Simulation summary

r2SCAN meta-GGA predicts that off-center Cl on Y's site in YSi (space group Cmcm) (remark: not checked against measurements) has a formation energy above that of the most favorable Cl site, at the Y-rich extreme where the formation energy of a native defect falls to zero of 5.72 eV and a ΔEf relative to the most stable Cl site (midpoint chemical potentials) of 2.22 eV.